DFT results

| crystal | symmetry | case | functional | result |
|---|---|---|---|---|
| ZrMn6GaSn5 | P-6m2 | neutral Sn vacancy (site 1 of 4), 39-atom cell | r²SCAN+rVV10 | average DOS within approximately ±0.4 eV of the Fermi level 0.622 states/eV per atom; spin polarization P close to the Fermi level -36.22 %; maximum site-projected spin moment 3.826 μB |
| GeBiTe₃ | P2₁/m | - | rVV10 | average DOS within approximately ±0.4 eV of the Fermi level 0.601 states/eV per atom |
| Ca3Zn | Cmcm | neutral Ca vacancy (6-fold site), 24-atom cell | DFT (PBEsol) | average DOS within approximately ±0.4 eV of the Fermi level 1.081 states/eV per atom |
| MoVSe2Te2 | P3m1 | Ta substituting for V, 1 in 4 | HSE06 hybrid DFT | average DOS within approximately ±0.4 eV of the Fermi level 0.071 states/eV per atom; spin polarization P close to the Fermi level 23.62 %; M_tot per cell 4 μB; maximum site-projected spin moment 1.501 μB |
| SrPdPO₅ | C2/c | substitutional iridium impurity at the palladium site, sublattice concentration 1/4 | r2SCAN meta-GGA | average DOS within approximately ±0.4 eV of the Fermi level 0.083 states/eV per atom; spin polarization P close to the Fermi level -7.76 % |
| Hf₆Ir₅Rh | P-1 | neutral native hafnium interstitial, supercell size: 24 atoms | r2SCAN meta-GGA | average DOS within approximately ±0.4 eV of the Fermi level 0.478 states/eV per atom |
| Co₅Ni₂Ge₄ | P3m1 | substitutional platinum impurity at the cobalt site (next to 7 Co, 6 Ge and 1 Ni), sublattice concentration 1/15 | AM05 | average DOS within approximately ±0.4 eV of the Fermi level 0.911 states/eV per atom; spin polarization P close to the Fermi level -30.72 %; maximum site-projected spin moment 1.421 μB |
| Zr7Te | Fm-3m | - | DFT-LDA | average DOS within approximately ±0.4 eV of the Fermi level 1.219 states/eV per atom |
| Ti₄InN | P2₁/m | - | HISS | average DOS within approximately ±0.4 eV of the Fermi level 0.514 states/eV per atom |
| YPtSn | P31m | substitutional lanthanum impurity at the yttrium site, sublattice concentration 1/9 | DFT-LDA | average DOS within approximately ±0.4 eV of the Fermi level 0.364 states/eV per atom |
| Re₄Al₁₁ | P-1 | neutral aluminum vacancy defect (site 4 of 6), supercell size: 30 atoms | TM | average DOS within approximately ±0.4 eV of the Fermi level 0.389 states/eV per atom |
| HfTiN2 | P63/mmc | neutral Ti-on-Hf antisite, 32-atom cell | WC | average DOS within approximately ±0.4 eV of the Fermi level 0.203 states/eV per atom |
| TiMo₂TaS₈ | P-6m2 | neutral sulfur antisite on the molybdenum site, supercell size: 36 atoms | HSE06 hybrid DFT | average DOS within approximately ±0.4 eV of the Fermi level 0.258 states/eV per atom |
| MnPd3 | P63/mmc | neutral O interstitial, 24-atom cell | HSE06 hybrid DFT | average DOS within approximately ±0.4 eV of the Fermi level 0.446 states/eV per atom; spin polarization P close to the Fermi level -37.86 %; M_tot per cell 31.24 μB; maximum site-projected spin moment 4.441 μB |
| Nb₄AlSiC₂ | P-6m2 | substitutional indium impurity at the silicon site, sublattice concentration 1/4 | HSE06 hybrid DFT | average DOS within approximately ±0.4 eV of the Fermi level 0.313 states/eV per atom |
| Sn2Mo2S7Te | Cm | W substituting for Mo, 1 in 6 | DFT (PBEsol) | average DOS within approximately ±0.4 eV of the Fermi level 0.398 states/eV per atom |